vacuum-separated Hf₀.₅Zr₀.₅O₂ (110) slab containing 8 cation layers and constructed from the monoclinic structure (space group P21/c), layered Hf/Zr ordering, 1 adsorbed HCl per face, 38 Å² surface cell; r2SCAN+rVV10 (remark: not checked against measurements; sensitive to the arrangement of H); separation of cation layers 1 and 2 (layer 1 at the face with the higher vacuum level): 1.371 angstrom; separation of cation layers 2 and 3 (layer 1 at the face with the higher vacuum level): 2.193 angstrom; separation of cation layers 3 and 4 (layer 1 at the face with the higher vacuum level): 1.476 angstrom; separation of cation layers 4 and 5 (layer 1 at the face with the higher vacuum level): 2.141 angstrom; separation of cation layers 5 and 6 (layer 1 at the face with the higher vacuum level): 1.481 angstrom; separation of cation layers 6 and 7 (layer 1 at the face with the higher vacuum level): 2.178 angstrom
Pbcn GeO₂ (100) slab model (α-PbO₂ prototype, 6 cation layers, no substrate), indexed in a 4.3 × 5.3 × 4.8 Å basis, double-sided H₂O adsorption, 3 per side per 25 Å² cell; r2SCAN+rVV10 (remark: not checked against measurements; some molecules are loosely bound and turn easily; sensitive to the arrangement of H); separation of cation layers 1 and 2 (layer 1 at the face with the higher vacuum level): 2.164 angstrom; separation of cation layers 2 and 3 (layer 1 at the face with the higher vacuum level): 2.151 angstrom; separation of cation layers 3 and 4 (layer 1 at the face with the higher vacuum level): 2.153 angstrom; separation of cation layers 4 and 5 (layer 1 at the face with the higher vacuum level): 2.151 angstrom; separation of cation layers 5 and 6 (layer 1 at the face with the higher vacuum level): 2.163 angstrom